Simulation summary

beta-Si3N4, vacancy on the N sublattice, charge 0, spin 1/2, on the N site with 3 Si at a mean 1.73 Å, about Cs symmetry, nucleus: Si with 3 N at 1.76 to 1.80 Å, 3.02 Å from the atom with the most spin; hybrid DFT (HSE06) (remark: the isotropic part lacks core polarization); isotropic hyperfine interaction with the ²⁹Si nucleus: -161 MHz; ²⁹Si anisotropic hyperfine parameter b (with A∥ = a + 2b): -11.5 MHz